Q: What does r²SCAN give for Pt4Ba2Ge3Sb (space group No. 115)?
A: The CIE 1976 lightness is 80, the a* is -4, the b* is 14 and the metric chroma C*ab is 15.

Task: estimate the r²SCAN result for AlNbTa6 (space group No. 200).
Answer: CIE 1976 lightness 83, a* 0.00, b* 6 and metric chroma C*ab 6

Q: What does r²SCAN give for In2Ni2Mg (space group No. 11)?
A: The CIE 1976 lightness is 73, the a* is -3, the b* is -2 and the metric chroma C*ab is 4.

Task: estimate the r²SCAN result for NiCoZr6 (space group No. 139).
Answer: CIE 1976 lightness 81, a* 2, b* 5 and metric chroma C*ab 5

Task: estimate the r²SCAN result for Mg3Ag7In2 (space group I4/mmm).
Answer: CIE 1976 lightness 82, a* -2, b* -8 and metric chroma C*ab 9

Task: estimate the r²SCAN result for ZrScGe2 (space group No. 13).
Answer: CIE 1976 lightness 75, a* 2, b* 1 and metric chroma C*ab 2

Task: estimate the r²SCAN result for GaZn5Cu (space group No. 15).
Answer: CIE 1976 lightness 90, a* 0.00, b* -2 and metric chroma C*ab 2

Q: What does r²SCAN give for MoNbTi (space group No. 42)?
A: The CIE 1976 lightness is 81, the a* is 0.00, the b* is 4 and the metric chroma C*ab is 4.